Computed values

formula, space group, functional, remark, result
ZnHfF6, #225, DFT-r2SCAN, has imaginary modes, most imaginary phonon frequency -33 cm-1; highest phonon frequency 675 cm-1
strontium tantalum oxynitride, #46, DFT-r2SCAN, has imaginary modes, most imaginary phonon frequency -125 cm-1; highest phonon frequency 1015 cm-1; highest longitudinal phonon frequency at gamma 1015 cm-1
Na2UF6, P321, r²SCAN+U, has imaginary modes, most imaginary phonon frequency -74 cm-1; highest phonon frequency 483 cm-1; highest longitudinal phonon frequency at gamma 478 cm-1
barium hexafluorostannate, #166, DFT-r2SCAN, has imaginary modes, most imaginary phonon frequency -53 cm-1; highest phonon frequency 608 cm-1; highest longitudinal phonon frequency at gamma 603 cm-1